First-principles data

Within r²SCAN, Zn6AuCuIr4 (C2/m, No. 12) is found to have a density of 14.38 g/cm³, a mean distance to the nearest neighbour of 2.576 Å, a lattice constant a of 8.374 Å, a lattice constant b of 6.216 Å, a lattice constant c of 6.648 Å and a β of the conventional cell of 108.3 °.

Al6N5As (P31m, No. 157) was studied in r²SCAN, where its density equals 3.573 g/cm³, its mean distance to the nearest neighbour equals 1.936 Å, its lattice constant a equals 5.634 Å, its lattice constant c equals 5.188 Å and its mean distance from Al to its 3 nearest neighbours equals 1.919 Å.

InTl5Au6Ba2 (Pm, No. 6) was studied in r²SCAN, where its density equals 11.79 g/cm³, its mean distance to the nearest neighbour equals 2.942 Å, its lattice constant a equals 8.184 Å, its lattice constant b equals 4.730 Å, its lattice constant c equals 9.439 Å and its β of the conventional cell equals 90.55 °.

Within PBEsol, ordered Sr3Hg2Sn1.5Ge0.5 (C2, No. 5) is found to have a density of 6.723 g/cm³, a mean distance to the nearest neighbour of 3.045 Å, a lattice constant a of 6.505 Å, a lattice constant b of 20.55 Å, a lattice constant c of 6.505 Å and a β of the conventional cell of 93.60 °.

Within r²SCAN, AuCuB2S4 (P1, No. 1) is found to have a density of 5.033 g/cm³, a mean distance to the nearest neighbour of 1.940 Å, a lattice constant a of 4.184 Å, a lattice constant b of 4.717 Å, a lattice constant c of 6.869 Å and a mean distance from Cu to its 5 nearest neighbours of 2.386 Å.

Within HSE06, ordered Mg2Sn0.5Ge0.5O4 (F-43m, No. 216) is found to have a density of 4.641 g/cm³, a mean distance to the nearest neighbour of 1.914 Å, a lattice constant a of 8.416 Å, a mean distance from Ge to its 4 nearest neighbours of 1.797 Å and a mean distance from Sn to its 4 nearest neighbours of 1.942 Å.

Au3AgTa8 (P1, No. 1) was studied in r²SCAN, where its density equals 16.70 g/cm³, its mean distance to the nearest neighbour equals 2.777 Å, its lattice constant a equals 5.517 Å, its lattice constant b equals 6.844 Å, its lattice constant c equals 7.086 Å and its mean distance from Au to its 14 nearest neighbours equals 3.056 Å.

Hf5TiTe6 (P-62m) was studied in r²SCAN, where its density equals 10.20 g/cm³, its mean distance to the nearest neighbour equals 2.864 Å, its lattice constant a equals 6.487 Å, its lattice constant c equals 7.622 Å, its mean distance from Ti to its 6 nearest neighbours equals 2.847 Å and its mean distance from Hf to its 6 nearest neighbours equals 2.889 Å.

Within r²SCAN, barium zirconate (R-3, No. 148) is found to have a density of 5.603 g/cm³, a mean distance to the nearest neighbour of 2.180 Å, a lattice constant a of 5.771 Å, a lattice constant c of 17.05 Å and a mean distance from Ba to its 3 nearest neighbours of 2.603 Å. Experimentally, BaZrO3 (Pm-3m) has a density of 6.26 g/cm³ (pycnometry).

ordered Sn0.125Ge0.875Se (Cm, No. 8) was studied in r2SCAN+rVV10, where its density equals 5.407 g/cm³, its mean distance to the nearest neighbour equals 2.566 Å, its lattice constant a equals 9.056 Å, its lattice constant b equals 7.691 Å, its lattice constant c equals 11.10 Å and its β of the conventional cell equals 90.03 °.

ordered Zn0.8Cd0.2S0.8Se0.2 (I-4, No. 82) was studied in HSE06, where its density equals 4.468 g/cm³, its mean distance to the nearest neighbour equals 2.381 Å, its lattice constant a equals 8.798 Å, its lattice constant c equals 5.581 Å, its mean distance from Cd to its 4 nearest neighbours equals 2.540 Å and its mean distance from Zn to its 4 nearest neighbours equals 2.383 Å.

Within r²SCAN, Sb2GeO5 (Cmc2_1, No. 36) is found to have a density of 5.802 g/cm³, a mean distance to the nearest neighbour of 1.872 Å, a lattice constant a of 16.41 Å, a lattice constant b of 5.132 Å, a lattice constant c of 5.385 Å and a mean distance from Sb to its 6 nearest neighbours of 2.358 Å.